Simulation summary

V6MoFe (space group Cmmm) | r2SCAN meta-GGA | reflectivity at 450 nm 55 % | reflectivity at 550 nm 58 % | reflectivity at 633 nm 62 % | reflectivity at 650 nm 62 %
(NH4)4(CO3)(HCO3)2·H2O (space group Fmm2) | r2SCAN+rVV10 | valence-band separation Ev1 − Ev2 0.19 eV